First-principles data

Co3Ni3PdZn (No. 99) by MACE-MPA-0 (machine-learned potential) → volume 12 Å³/atom